Crystal & Symmetry & Case & experiment & Method & Remark & Result \\
\hline
AgCuNiSn & #216 & (110) face, 6.7 Å film & - & r²SCAN & doubtful & density of states within about 0.2 eV of the Fermi level 0.461 states/eV per atom \\
t-HfO$_2$ & - & (100) face, 8.8 Å film & HfO2 (phase not stated): electron affinity = 2.5 eV & MS2 & - & electron affinity 1.61 eV \\
zinc-blende ZnS & - & - & formation enthalpy = -206 kJ/mol, or -1.068 eV/atom (zincblende, 298.15 K) & GGA-PBE & - & formation energy -0.82 eV/atom \\
MoSeTe & #156 & 2D sheet, 2 layers & - & PBE+D3(BJ) & doubtful & electron affinity 4.70 eV \\